DFT results

ordered K0.625Na0.375Ta0.625Nb0.375O3 [P1] / r2SCAN meta-GGA / modulus of rigidity 66 GPa / modulus of elasticity 174 GPa
Ba2Rh2Sn [C2/c] / r2SCAN meta-GGA / modulus of rigidity 19 GPa / modulus of elasticity 52 GPa
V2ScO6 [Cm] / r²SCAN+U / modulus of rigidity 36 GPa / modulus of elasticity 99 GPa
CuGd4LiO8 [Cmmm] / r2SCAN meta-GGA / modulus of rigidity 64 GPa / modulus of elasticity 165 GPa
crednerite MnCuO2 / r²SCAN+U / modulus of rigidity 44 GPa / modulus of elasticity 117 GPa
chalcopyrite copper indium disulfide [I-42d] / r²SCAN+rVV10 / modulus of rigidity 26 GPa / modulus of elasticity 71 GPa
BiMg2MnO6 [P1] / r²SCAN+U / modulus of rigidity 80 GPa / modulus of elasticity 203 GPa
MnZnTeO6 [P-31c] / r²SCAN+U / modulus of rigidity 67 GPa / modulus of elasticity 174 GPa
Cu6Ni5 [C2/m] / r2SCAN meta-GGA / modulus of rigidity 75 GPa / modulus of elasticity 198 GPa
SbAs3Te6 [R3m] / r²SCAN+rVV10 / modulus of rigidity 22 GPa / modulus of elasticity 54 GPa
NiEr2Ge [P2_1/m] / r2SCAN meta-GGA / modulus of rigidity 48 GPa / modulus of elasticity 122 GPa
Rh6CaB4 [P6/mmm] / r2SCAN meta-GGA / modulus of rigidity 93.7 GPa / modulus of elasticity 243 GPa
AlZn2CuSe4 [I-4] / r2SCAN meta-GGA / modulus of rigidity 31 GPa / modulus of elasticity 80 GPa
SnPd2K2 [Immm] / r²SCAN+rVV10 / modulus of rigidity 16 GPa / modulus of elasticity 42 GPa
CoHfGe [P-62m] / r2SCAN meta-GGA / modulus of rigidity 94 GPa / modulus of elasticity 237 GPa
BaGaF5 [P212121] / r²SCAN+rVV10 / modulus of rigidity 29 GPa / modulus of elasticity 74 GPa
Ni7Co4Fe [P4/mmm] / r2SCAN meta-GGA / modulus of rigidity 96 GPa / modulus of elasticity 252 GPa
Mg8Ca [I4/mmm] / r2SCAN meta-GGA / modulus of rigidity 15 GPa / modulus of elasticity 40 GPa
Si2BP [R3m] / r2SCAN meta-GGA / modulus of rigidity 89 GPa / modulus of elasticity 212 GPa
Sn2Ni2NbSc [R3m] / r2SCAN meta-GGA / modulus of rigidity 78 GPa / modulus of elasticity 194 GPa
SrCu2Se2O6Cl2 [P2_1] / r²SCAN+U / modulus of rigidity 24 GPa / modulus of elasticity 62 GPa
Mn2PrSi2 [I4/mmm] / r2SCAN meta-GGA / modulus of rigidity 69 GPa / modulus of elasticity 164 GPa
α-hafnium metal / r2SCAN meta-GGA / modulus of rigidity 62 GPa / modulus of elasticity 157 GPa [experiment: shear modulus = 55.8 GPa (polycrystal average from elastic constants), Young's modulus = 137 GPa (polycrystal, 298 K)]
CeBa6O8 [Fm-3m] / r2SCAN meta-GGA / modulus of rigidity 37 GPa / modulus of elasticity 96 GPa
Co4Fe [I4/m] / r2SCAN meta-GGA / modulus of rigidity 110 GPa / modulus of elasticity 279 GPa
Cd3Te2S [P3m1] / r²SCAN+rVV10 / modulus of rigidity 14 GPa / modulus of elasticity 38 GPa
Sc3Si5 [P-62m] / r²SCAN+rVV10 / modulus of rigidity 81 GPa / modulus of elasticity 193 GPa
SrNi2F6 [P-31m] / r2SCAN meta-GGA / modulus of rigidity 28 GPa / modulus of elasticity 76 GPa
CrAsS3 [P-1] / r²SCAN+rVV10 / modulus of rigidity 21 GPa / modulus of elasticity 54 GPa
Bi4Y5Se [I4/m] / r²SCAN+rVV10 / modulus of rigidity 40 GPa / modulus of elasticity 98 GPa
WSc2O6 [P321] / r2SCAN meta-GGA / modulus of rigidity 74 GPa / modulus of elasticity 195 GPa
Cu2CdSiTe3S [Cm] / r2SCAN meta-GGA / modulus of rigidity 25 GPa / modulus of elasticity 66 GPa